Task: estimate the SevenNet-0 (machine-learned potential) result for orthorhombic Sr<sub>2</sub>CuO<sub>3</sub> (distrontium cuprate) (Immm) (+2.4% biaxial strain parallel to (001)).
Answer: strain energy 8.034 meV/atom and average in-plane normal stress (+ tensile, − compressive) 3.456 GPa

Task: estimate the Tersoff (force field) result for GeSi3 (P-4m2) (+1.5% biaxial strain in the (001) plane).
Answer: strain energy 4.144 meV/atom and average in-plane normal stress (+ tensile, − compressive) 2.122 GPa

Q: What does GGA-PBEsol give for monoclinic ScInN<sub>2</sub> (C2/m) (uniaxial strain ∥ [001]: +1.2%)?
A: The strain energy is 1.347 meV/atom and the stress along the uniaxial loading direction (positive for tension) is 3.198 GPa.

Q: What does GGA-PBEsol give for MoN2 (P63/mmc) (+1.2% uniaxial strain along [11-20])?
A: The strain energy is 1.804 meV/atom and the stress along the uniaxial loading direction (positive for tension) is 5.327 GPa.

Task: estimate the vdW-DF-cx result for orthorhombic Ta<sub>2</sub>O<sub>5</sub> (tantalum pentoxide) (Cmmm) (+3.6% biaxial strain parallel to (100)).
Answer: strain energy 50.35 meV/atom and average in-plane normal stress (+ tensile, − compressive) 15.26 GPa

Task: estimate the MS-PBEl result for cristobalite-type aluminum phosphate (I-4) (-3% biaxial strain parallel to (001)).
Answer: strain energy 4.365 meV/atom and average in-plane normal stress (+ tensile, − compressive) -1.119 GPa

Task: estimate the r²SCAN result for HfO2 (Pca21) (-3% uniaxial strain along [010]).
Answer: strain energy 10.81 meV/atom and stress along the uniaxial loading direction (positive for tension) -9.987 GPa

Task: estimate the PET-MAD-S 1.6 (machine-learned potential) result for Nb4AsP3 (Pmm2) (-3% biaxial strain in the (001) plane).
Answer: strain energy 29.79 meV/atom and average in-plane normal stress (+ tensile, − compressive) -10.22 GPa

Task: estimate the GGA-PBEsol result for orthorhombic Cu<sub>2</sub>GeSSe<sub>2</sub> (Cmc2<sub>1</sub>) (+2.4% biaxial strain parallel to (010)).
Answer: strain energy 9.290 meV/atom and average in-plane normal stress (+ tensile, − compressive) 3.019 GPa

Q: What does r²SCAN give for c-boron nitride (shear strain of +0.75% between the [110] and [001] directions)?
A: The strain energy is 0.481 meV/atom and the shear stress is 3.495 GPa.

Q: What does r2SCAN+D3(BJ) give for monoclinic TiPt<sub>2</sub>S<sub>3</sub>Se<sub>3</sub> (Cm) (under biaxial strain of -2.25% in the (001) plane, other dimensions fixed)?
A: The strain energy is 12.83 meV/atom and the average in-plane normal stress (+ tensile, − compressive) is -4.676 GPa.

Task: estimate the r²SCAN result for cubic CdLa<sub>3</sub>O (Pm-3m) (uniaxial strain ∥ [110]: +1%).
Answer: strain energy 0.759 meV/atom and stress along the uniaxial loading direction (positive for tension) 0.923 GPa